Computed values

Crystal; Symmetry; System; Theory; Result
BaHfNCl; R3m; -; PET-MAD-S 1.6 (machine-learned potential); bulk elastic modulus 63 GPa
tetragonal lanthanum orthoniobate; -; under biaxial strain of +2% in the (001) plane, other dimensions fixed; DFT (PBE); "strain energy 8.998 meV/atom; average in-plane stress (tensile positive) 5.098 GPa"
rhombohedral ordered Hf₀.₅Zr₀.₅Se₂; R3̄m, #166; -; DFT (PBE); density of states N(E) averaged over approximately E_F ± 0.2 eV 0.335 states/eV per atom
trigonal ordered Cd₀.₈₇₅Zn₀.₁₂₅S; P3m1, #156; (112̄0) in-plane biaxial strain of -0.8%; DFT (PBEsol); lattice strain Δd/d_0 of the (112̄0) planes 0.928 %